crystal, symmetry, theory, mean atoms-in-molecules (AIM) basin volume for Ni [Å3], mean atoms-in-molecules (AIM) basin volume for In [Å3], mean atoms-in-molecules (AIM) basin volume for Sn [Å3]
NiIn3Sn, "C2/m, #12", r²SCAN, 15.8, 23.7, 26.3